Crystal; Case; Method; Remark; Result
aqueous cleavage of the Si-O bond of Si(OH)2-O in the ring Si(OH)2O(Si(OH)2O)3 (a cluster model of SiO2) by H3PO4; 3 additional explicit water molecules, 1 M etchant, associative mechanism; ωB97M-V/SMD//B3LYP-D4; this method missed its lab check; "electronic energy of the reactant complex relative to the separated reactants -83.3 kJ/mol; electronic energy of the first transition state relative to the separated reactants (Si-O forms) -38.2 kJ/mol; electronic energy of the intermediate relative to the separated reactants (adduct) -42.8 kJ/mol; electronic energy of the second transition state relative to the separated reactants (Si-O breaks and H transfer) -21.6 kJ/mol; electronic energy of the product complex relative to the separated reactants -69.5 kJ/mol"
aqueous cleavage of the Si-N bond of Si(NH2)2F-NHSiH3 (a cluster model of silicon nitride) by water (helped by NH4⁺); 3 additional explicit water molecules, 1 M etchant, associative mechanism; ωB97M-V/SMD//B3LYP-D4; this method missed its lab check; "electronic energy of the reactant complex relative to the separated reactants -42.3 kJ/mol; electronic energy of the first transition state relative to the separated reactants (Si-O forms) -21.2 kJ/mol; electronic energy of the first intermediate relative to the separated reactants (adduct) -34.3 kJ/mol; electronic energy of the second transition state relative to the separated reactants (H transfer) -21.1 kJ/mol; electronic energy of the second intermediate relative to the separated reactants (adduct) -40.1 kJ/mol; electronic energy of the third transition state relative to the separated reactants (2 H transfers) -26.4 kJ/mol"
SiF₃–GeH₃ + H2O (aqueous Si–Ge cleavage, SiGe cluster model); associative reaction in pure water with 3 more waters included explicitly; ωB97M-V/SMD//B3LYP-D4; this method missed its lab check; "electronic energy of the reactant complex relative to the separated reactants -22.1 kJ/mol; electronic energy of the first transition state relative to the separated reactants (Si-O forms and H transfer) 10.0 kJ/mol; electronic energy of the intermediate relative to the separated reactants (adduct) -36.4 kJ/mol; electronic energy of the second transition state relative to the separated reactants (Si-Ge breaks and 2 H transfers) 37.3 kJ/mol; electronic energy of the product complex relative to the separated reactants -119.5 kJ/mol"
HCl attack on an In(OH)₂(H₂O)-SbH₂ cluster representing InSb with In–Sb bond rupture in aqueous medium; 3 extra explicit H2O, [preassociated etchant] = 1 M, via initial coordination of the entering group to the metal; ωB97M-V/SMD//B3LYP-D4; "this method missed its lab check; includes the metal's uptake of water; the metal may hold too few waters"; "electronic energy of the reactant complex relative to the separated reactants -126.5 kJ/mol; electronic energy of the first transition state relative to the separated reactants (In-Cl forms) -115.5 kJ/mol; electronic energy of the first intermediate relative to the separated reactants (with the bond whole and a new group other than water on the metal) -139.5 kJ/mol; electronic energy of the second transition state relative to the separated reactants (3 H transfers) 0.1 kJ/mol; electronic energy of the second intermediate relative to the separated reactants (with the bond whole and a new group other than water on the metal) -55.1 kJ/mol; electronic energy of the product complex relative to the separated reactants -68.0 kJ/mol"
Si-C bond breaking in the Si(OH)₃-CH(SiH₃)₂ model cluster for SiC or SiCO (etch species: HF₂⁻, solvent: water); 3 additional explicit water molecules, 1 M etchant, associative mechanism; ωB97M-V/SMD//B3LYP-D4; this method missed its lab check; "electronic energy of the reactant complex relative to the separated reactants -59.2 kJ/mol; electronic energy of the first transition state relative to the separated reactants (Si-F forms) -15.7 kJ/mol; electronic energy of the intermediate relative to the separated reactants (adduct) -42.4 kJ/mol; electronic energy of the second transition state relative to the separated reactants (Si-C breaks and H transfer) 51.2 kJ/mol; electronic energy of the product complex relative to the separated reactants -145.9 kJ/mol"
the aqueous oxidation of the Ge-Ge bond of GeH2(GeH3)-GeH3 (a cluster model of germanium) by H2O2; 3 further explicit waters, etchant at 1 mol/L, one-step oxidation; ωB97M-V/SMD//B3LYP-D4; this method missed its lab check; "electronic energy of the reactant complex relative to the separated reactants -26.3 kJ/mol; electronic energy of the product complex relative to the separated reactants -377.5 kJ/mol"
the aqueous cleavage of the Si-Cl bond of SiCl2(OH)-Cl by HF; 3 further explicit waters, etchant at 1 mol/L, associative path; ωB97M-V/SMD//B3LYP-D4; this method missed its lab check; "electronic energy of the reactant complex relative to the separated reactants -30.4 kJ/mol; electronic energy of the first transition state relative to the separated reactants (Si-F forms and 2 H transfers) -5.5 kJ/mol; electronic energy of the intermediate relative to the separated reactants (adduct) -60.3 kJ/mol; electronic energy of the second transition state relative to the separated reactants (Si-Cl breaks) -56.1 kJ/mol; electronic energy of the product complex relative to the separated reactants -84.0 kJ/mol"
reaction in which H₃PO₄ cleaves the Ge–N bond of Ge(OH)₃-NHGe(OH)₃, a model fragment of an oxidised germanium nitride surface, in an aqueous medium; 3 additional explicit water molecules, 1 M etchant, associative mechanism; ωB97M-V/SMD//B3LYP-D4; this method missed its lab check; "electronic energy of the reactant complex relative to the separated reactants -74.3 kJ/mol; electronic energy of the first transition state relative to the separated reactants (Ge-O forms) -71.9 kJ/mol; electronic energy of the intermediate relative to the separated reactants (adduct) -95.6 kJ/mol; electronic energy of the second transition state relative to the separated reactants (Ge-N breaks) -73.1 kJ/mol; electronic energy of the product complex relative to the separated reactants -108.1 kJ/mol"
Si-Cl cleavage by HF(aq) in SiCl(OH)₂-Cl; 3 additional explicit water molecules, 1 M etchant, associative mechanism; ωB97M-V/SMD//B3LYP-D4; this method missed its lab check; "electronic energy of the reactant complex relative to the separated reactants -34.3 kJ/mol; electronic energy of the first transition state relative to the separated reactants (Si-F forms and 2 H transfers) -10.1 kJ/mol; electronic energy of the intermediate relative to the separated reactants (adduct) -61.6 kJ/mol; electronic energy of the second transition state relative to the separated reactants (Si-Cl breaks) -62.4 kJ/mol; electronic energy of the product complex relative to the separated reactants -92.9 kJ/mol"
wet-etch reaction in which aqueous F⁻ breaks the Si-Si bond of silicon modeled as a SiH₂(OH)-SiH₂SiH₃ cluster; 3 additional explicit water molecules, 1 M etchant, associative mechanism; ωB97M-V/SMD//B3LYP-D4; this method missed its lab check; "electronic energy of the reactant complex relative to the separated reactants -46.2 kJ/mol; electronic energy of the first transition state relative to the separated reactants (Si-F forms) -26.0 kJ/mol; electronic energy of the first intermediate relative to the separated reactants (adduct) -42.5 kJ/mol; electronic energy of the second transition state relative to the separated reactants (Si-Si breaks) -24.1 kJ/mol; electronic energy of the second intermediate relative to the separated reactants (with the bond broken and a new group on the center) -36.3 kJ/mol; electronic energy of the third transition state relative to the separated reactants (H transfer) -23.8 kJ/mol"
Si-Si scission by OH⁻(aq) (Si model cluster: Si(OH)₃-SiH₃); 2 additional explicit water molecules, 1 M etchant, associative mechanism; ωB97M-V/SMD//B3LYP-D4; this method missed its lab check; "electronic energy of the reactant complex relative to the separated reactants -85.5 kJ/mol; electronic energy of the first transition state relative to the separated reactants (Si-O forms and H transfer) -43.9 kJ/mol; electronic energy of the first intermediate relative to the separated reactants (adduct) -72.8 kJ/mol; electronic energy of the second transition state relative to the separated reactants (Si-Si breaks) -63.4 kJ/mol; electronic energy of the second intermediate relative to the separated reactants (with the bond broken and a new group on the center) -97.1 kJ/mol; electronic energy of the third transition state relative to the separated reactants (H transfer) -78.8 kJ/mol"
native-oxide Si-H bond rupture by H₃PO₄ in aqueous media (Si(OSiH₃)₃-H cluster model of the oxide on silicon); 3 additional explicit water molecules, 1 M etchant, associative mechanism; ωB97M-V/SMD//B3LYP-D4; this method missed its lab check; "electronic energy of the reactant complex relative to the separated reactants -33.2 kJ/mol; electronic energy of the first transition state relative to the separated reactants (Si-O forms and H transfer) -3.2 kJ/mol; electronic energy of the intermediate relative to the separated reactants (adduct) -8.8 kJ/mol; electronic energy of the second transition state relative to the separated reactants (Si-H breaks and H transfer) 44.0 kJ/mol; electronic energy of the product complex relative to the separated reactants -111.0 kJ/mol"